1. low-cristobalite SiO2(101) with 4.9 NH2 per square nanometre, etch step (*O)3Si(NH2) + H2O(g) → (*O)2Si(NH2)(OH) + *OH (H2O breaking the Si-O back bond), simulation cell of 1.63 nm²: transition-state theory on RPBE//r2SCAN+rVV10 (remark: r2SCAN+rVV10 missed its lab check on barriers; the surface is metastable, as it has a lower form) base-10 logarithm of the reaction rate in s⁻¹ per unoccupied site, starting from the gaseous reactant at 1 Torr and 25 °C -25.5, base-10 logarithm of the reaction rate in s⁻¹ per unoccupied site, starting from the gaseous reactant at 1 Torr and 250 °C -13.8, base-10 logarithm of the reaction rate in s⁻¹ per unoccupied site, starting from the gaseous reactant at 1 Torr and 600 °C -7.5
2. hexagonal Ru [P6_3/mmc, no. 194], (0001) cleavage through a layer of substitutional W on Ru sites, W coverage 3.95 atoms nm⁻² or 1 per 4 primitive 1×1 cells, no net cell charge, cleavage through a 2.13 Å interlayer gap, W on the relaxed free surface after separation: r2SCAN q_Bader(W) 0.75 e, d_min(W-Ru) 2.575 angstrom, vertical position of W with respect to the outermost host atom (positive outward) -0.03 angstrom
3. protonolysis reaction WO2Cl2(g) + CH3SH(g) → WO2(CH3S)Cl(g) + HCl(g): transition-state theory with Eckart tunneling on PBE0-D3(BJ)//ωB97X-D3(BJ) (remark: the same calculation in ωB97M-V missed its lab check on rates) log10 rate constant (cm3 molecule-1 s-1, 100 °C, high-P limit) -20.4, log10 rate constant (cm3 molecule-1 s-1, 200 °C, high-P limit) -19.2, log10 rate constant (cm3 molecule-1 s-1, 300 °C, high-P limit) -18.3, log10 rate constant (cm3 molecule-1 s-1, 400 °C, high-P limit) -17.7
4. the reaction TiCpCl3* → Ti(cyclo[CCHCHCHCH])Cl3* + H* on Al-terminated Al3Ti(110) precovered with 7.1 CH3 per nm², 1.4 nm² cell: harmonic transition-state theory on r2SCAN+rVV10//rev-vdW-DF2 (remark: the same calculation in rev-vdW-DF2 missed its lab check on clean surfaces' barriers; an adsorbed state may be short-lived; the layer has a lower arrangement that the search missed; the search may have missed a lower arrangement of the layer; the layer is metastable; may be too fast, as any rise to the separated fragments isn't counted) 200 °C forward rate constant, log10(k/s⁻¹) -8.1, 300 °C forward rate constant, log10(k/s⁻¹) -4.5, 400 °C forward rate constant, log10(k/s⁻¹) -2.0
5. aqueous conversion of [Zr(C9H6NO)(OH)(H2O)4]²⁺ (distorted pentagonal bipyramidal, singlet, ligand bound by 1 phenolic O and 1 ring N) to [Zr(C9H7NO)(OH)2(H2O)3]²⁺ (octahedral, singlet, ligand bound by 1 phenolic O, protonated at ring N), balanced by liquid water; ligand, in any protonation state: 8-hydroxyquinolinate: ωB97M-V/SMD//B3LYP-D4 with no outer waters (remark: not checked against measurements) standard Gibbs energy change (ΔG°, 25 °C) 2.6 kJ mol⁻¹
6. amorphous Ga-Zn oxide (Ga:Zn = 1:5), Ga atom (bonded to 4 O; to 5 O without the defect; 2.44 Å from the defect) at an O vacancy holding one H (charge +1; as H on metal; the missing O was bonded to 1 Ga and 2 Zn; nearest metals Zn at 1.7 Å, Zn at 1.9 Å, Ga at 2.4 Å, Zn at 2.8 Å and Zn at 2.8 Å): LAK on r2SCAN geometries (remark: such values missed their lab check; a learned potential made the glass) C_Q(⁷¹Ga) 18.3 MHz
7. initially bare rutile SnO2(110) surface at HF coverage of 0.8 nm⁻², surface area of 1.29 nm² per cell: r2SCAN+rVV10 (remark: sensitive to the slab's thickness) vacuum-level shift ΔE_vac from the unmodified surface, with the slab-interior potential as reference 0.03 eV
8. reaction MoCp(CO)2(NO)* → Mo(cyclo[CCHCHCHCH])(CO)2(NO)* + H* on Mo(321) precovered with 1.8 (Cp) per nm², in-plane cell area 1.67 nm²: r2SCAN+rVV10//rev-vdW-DF2 (remark: the same calculation in rev-vdW-DF2 missed its lab check on clean surfaces' barriers; an adsorbed state may be short-lived) activation barrier relative to the adsorbed reactant 1.03 eV